Simulation summary

With WC, we obtain for Ba2Pd4As3Sb (space group P-4m2) a density of states within about 0.2 eV of the Fermi energy of 0.574 states/eV per atom.